compound	symmetry	theory	result
MgSiO3	C2/m, no. 12	DFT (PBEsol)	average distance from Si to the nearest atom 1.624 Å
Ge5SnSiC5	Pm	DFT (r2SCAN)	average distance from Si to the nearest atom 1.976 Å; average distance from Sn to the nearest atom 2.093 Å